First-principles data

a shorted capacitor of tetragonal (P4mm) PbTiO3 (001) on SrO-ended SrRuO3(001) and under Pt(001), 17 cation planes thick, ending in TiO2, cubic perovskite SrRuO3 and fcc Pt strained to fit the film, abrupt single-domain model, polarized away from the top interface, planes counted from the interface that the polarization points away from by r2SCAN+rVV10 (remark: not checked against measurements) → local cation–anion polar displacement normal to the interface at cation plane 7 0.27 angstrom, local cation–anion polar displacement normal to the interface at cation plane 8 0.34 angstrom, local cation–anion polar displacement normal to the interface at cation plane 9 0.27 angstrom, local cation–anion polar displacement normal to the interface at cation plane 10 0.34 angstrom, local cation–anion polar displacement normal to the interface at cation plane 11 0.27 angstrom, local cation–anion polar displacement normal to the interface at cation plane 12 0.34 angstrom
non-crystalline In-Zn oxide of metal composition In:Zn = 1:2, Zn atom (bonded to 4 O; to 5 O without the defect; 2.98 Å from the defect) at interstitial H (charge +1; as a hydroxyl; nearest metals Zn at 2.3 Å, In at 2.7 Å, Zn at 2.8 Å, In at 2.9 Å and Zn at 3.0 Å) by LAK on r2SCAN geometries (remark: such values missed their lab check; a learned potential made the glass; includes a lasting rearrangement of the glass) → C_Q(⁶⁷Zn) 13.1 MHz